Computed values

Task: estimate the r²SCAN+D4 result for Bi4InTl3Ba4 (Cm, #8) (remark: doubtful).
Answer: electron effective mass 0.27 m_e

Task: estimate the optB88-vdW result for MgCaLi2Br5Cl (P1, #1).
Answer: electron effective mass 0.36 m_e

Q: What does rev-vdW-DF2 give for Ba2CuAgO3 (Cm)?
A: The electron effective mass is 0.79 m_e.

Task: estimate the r²SCAN+D3(BJ) result for BiSbAlS4Cl (Cm, #8).
Answer: electron effective mass 0.39 m_e

Task: estimate the optPBE-vdW result for chalcopyrite BeGeN2.
Answer: electron effective mass 0.33 m_e

Q: What does mBEEF give for YLi2O6I (R-3, #148)?
A: The electron effective mass is 1.04 m_e.

Q: What does DFT-PBEsol give for SrK2SiO4 (I-42m, #121)?
A: The electron effective mass is 0.47 m_e.

Task: estimate the DFT (r2SCAN) result for Mg2Cd3STe4 (Imm2, #44).
Answer: electron effective mass 0.17 m_e

Task: estimate the DFT-PBEsol result for LuAsS2 (Cm).
Answer: electron effective mass 0.41 m_e

Q: What does DFT (r2SCAN) give for Bi2BeK2Cs2 (R3m, #160)?
A: The electron effective mass is 0.25 m_e.

Q: What does DFT (r2SCAN) give for Cd2Ag2I5Cl (Cm, #8)?
A: The electron effective mass is 0.28 m_e.

Task: estimate the HISS result for Ga4P2BiSb (P-4m2).
Answer: electron effective mass 0.07 m_e

Q: What does DFT-PBEsol give for SrNaP (P-62m, #189) (at the lattice parameters of NaBaP)?
A: The electron effective mass is 0.13 m_e.

Q: What does rVV10 give for GaMoOCl4 (C2, #5) (remark: doubtful)?
A: The electron effective mass is 1.85 m_e.

Task: estimate the DFT-PBEsol result for PbSrN2 (I-42d, #122).
Answer: electron effective mass 0.17 m_e

Q: What does WC give for BAl3P3As (P3m1, #156)?
A: The electron effective mass is 0.20 m_e.

Q: What does DFT (r2SCAN) give for Al2BP2As (I-4m2, #119)?
A: The electron effective mass is 0.34 m_e.

Q: What does DFT-PBEsol give for Zn2Al2O5 (Ima2)?
A: The electron effective mass is 0.31 m_e.

Q: What does MVS give for Rb2MgCaI6 (Pm, #6)?
A: The electron effective mass is 0.56 m_e.

Task: estimate the DFT (r2SCAN) result for BiInTl3Ba4As3 (Cm, #8) (remark: doubtful).
Answer: electron effective mass 0.67 m_e

Task: estimate the mTASK result for Mg4CdO5 (I-4m2, #119).
Answer: electron effective mass 0.55 m_e

Task: estimate the DFT-PBEsol result for Cs6OTe2 (P-3m1).
Answer: electron effective mass 0.29 m_e

Q: What does HISS+SOC give for BaPbSO6 (P312)?
A: The electron effective mass is 0.51 m_e.

Q: What does DFT (LDA) give for ScAsO4 (P21/c)?
A: The electron effective mass is 0.54 m_e.